We ran DD-PBE0 on HSE06 geometries on Ge on Al's site next to Hf on Al's site in wurtzite AlN in P63mc (charge +1, spin 1/2, about C1 symmetry, nucleus: Al with 4 N at 1.88 to 1.90 Å, 5.3 Å from the atom with the most spin) (remark: this charge is never the stable one) and found that its e²qQ/h of ²⁷Al is 2.53 MHz and its Voronoi spin population of the atom is 0.005 electrons.